DFT results

pristine monoclinic HfO<sub>2</sub>(001), surface Hf atom (bonded to 6 O; 0.8 Å below the adsorbate-free surface's top heavy atom) beside intact adsorbed SiMe3(NHSiMe3), 0.95 nm⁻² coverage
functional: r2SCAN ΔSCF on r2SCAN+rVV10 geometries
remark: its lab check passed, but had no case like this; the surface is metastable, as it has a lower form; at best metastable, as a reacted form is lower; a bond of the surface opens; less sure for a transition metal in a compound
Hf 4f7/2 CLS relative to the substrate component: -0.25 eV
initial-state contribution to the substrate-referenced hafnium 4f7/2 binding-energy shift: -0.38 eV
Hf 4f7/2 core-level shift from the substrate line (final-state part only): 0.13 eV